| compound | space group | case | method | remark | result | experiment |
|---|---|---|---|---|---|---|
| NiGe2 (110) | P4/mbm, No. 127 | NSP calculation | r²SCAN | - | surface energy 0.92 J/m² | - |
| Ni4Sn3 | Pm, No. 6 | - | r²SCAN | - | shear modulus μ 68 GPa; Young's modulus 176 GPa | - |
| MgGa2O4 | Pnma, No. 62 | - | r²SCAN | - | total magnetic moment per atom 0.00 Bohr magnetons per atom | - |
| LuZr2As3 | Fmmm | - | r²SCAN | - | total magnetic moment per atom 0.00 Bohr magnetons per atom | - |
| In4AlSbAs4 | I-4, No. 82 | - | HSE06 | - | E_f -0.36 eV per atom | - |
| Al2C | P63/mmc, No. 194 | hydrogen at an interstitial site | a hydrogen-like model (on r2SCAN's band mass) | a hydrogen-like estimate | donor depth below Ec 0.01 eV; distance of the deepest charge transition level from the closer band edge 0.01 eV | - |
| Ca2MgCo2Si2 | I4/mmm, No. 139 | - | r2SCAN+rVV10 | - | mean atomic volume 18.9 Å^3/atom | - |
| MgHg3S4 | I-42m | - | r²SCAN | - | total magnetic moment per atom 0.00 Bohr magnetons per atom | - |
| pyrochlore Pb2Gd2O7 | - | neutral oxygen vacancy defect | r²SCAN | - | change in net magnetic moment per vacancy 0.00 Bohr magnetons | - |
| Zr7ReN8 | Fm-3m, No. 225 | - | GGA-PBEsol | - | calculated density 8.47 g/cm^3; formation energy ΔEcp relative to the most competing phases 95 meV per atom; DOS(EF) 0.29 per eV per atom | - |
| TlGa3(BO3)4 | R-3c, No. 167 | - | r2SCAN+rVV10 | - | me* 0.65 m0 | - |
| Ru3GaAs2 | P212121, No. 19 | - | r2SCAN+rVV10 | - | bulk modulus 162 GPa | - |
| Fe3Pt | P4/mbm, No. 127 | - | r²SCAN | - | bulk modulus 190 GPa | - |
| FeTaO4 | P-421m, No. 113 | - | r²SCAN | - | largest atomic magnetic moment 3.88 Bohr magnetons; Js 0.00 T; energy by which FM order is favored over the best competing order -147 meV per magnetic atom | FeTaO4 (P42/mnm): ordered moment 2.96 μB (for Fe, 77 K) |
| Cs6PtGa4S10 | C2/m, No. 12 | - | r²SCAN | - | mean atomic volume 33.0 Å^3/atom | - |
| HgBe4Te5 | I-4, No. 82 | - | r2SCAN+rVV10 | - | mean atomic volume 24.5 Å^3/atom | - |
| SrAl2C2 | P-3m1, No. 164 | - | r²SCAN | - | total magnetic moment per atom 0.00 Bohr magnetons per atom | - |
| PdSn3V16O48 | P2, No. 3 | - | r²SCAN | - | total magnetic moment per atom 0.00 Bohr magnetons per atom | - |
| Hf2Ta4Rh5Ir2Sb7 | P1 | - | r²SCAN | - | mean atomic volume 20.7 Å^3/atom | - |
| Ba3AlO5 | I4/mcm, No. 140 | - | r²SCAN | - | E_f -2.84 eV per atom | - |
| AgTiTe2 | P3m1, No. 156 | - | r²SCAN | - | mean atomic volume 27.1 Å^3/atom | - |
| CuGe2 | Fm-3m, No. 225 | - | r²SCAN | - | E_f 0.20 eV per atom | - |
| SiTe | Cmc21 | - | vdW-DF-cx | - | E_f 0.02 eV per atom | - |
| Si4O7Te | P-62c, No. 190 | - | a learned potential, on slabs that it relaxed and DFT didn't | - | weighted surface energy ⟨γ⟩ from the Wulff construction (slabs optimised with an ML potential, not with DFT) 0.92 J/m²; fractional contribution of the dominant facet family to the Wulff surface area, using MLFF-relaxed rather than DFT-relaxed slabs 75 %; equilibrium crystal shape (ECS) flatness (slabs relaxed by ML potential, not DFT) 1; elongation of the equilibrium crystal shape from slabs relaxed with a machine-learned potential rather than DFT 2.18; ECS sphericity from MLFF-relaxed slabs without DFT relaxation 0.85 | - |
| Zn3Ge5Re4O6N10 | R3m, No. 160 | - | GGA-PBEsol | - | calculated minimum direct energy gap 2.08 eV | - |
| CrSi2N4 | P63/mmc, No. 194 | - | r2SCAN+rVV10 | - | calculated density 4.03 g/cm^3; E_coh 5.68 eV per atom | - |
| Zr32C31 | Pm-3m | - | r²SCAN | - | total magnetic moment per atom 0.00 Bohr magnetons per atom | - |
| Zn2PCl | I-42d | - | NEVPT2 | - | ligand-field excitation energy to the ⁴T_1(F) state of cobalt(II) 0.69 eV; Co²⁺ ⁴T_1(P) band position 2.27 eV | - |
| Mg2As2O7 | P21/c, No. 14 | - | r²SCAN | - | calculated band gap Eg 4.18 eV | - |
| Na5VWS8 | P-4, No. 81 | - | r²SCAN | - | total magnetic moment per atom 0.00 Bohr magnetons per atom | - |
| (AsH3)(H2S)7(As4S4)4 | P1, No. 1 | - | r2SCAN+rVV10 | - | mean atomic volume 20.9 Å^3/atom | - |
| Ti2In2N | R-3m, No. 166 | neutral indium vacancy defect | r²SCAN | - | change in net magnetic moment per vacancy 0.00 Bohr magnetons | - |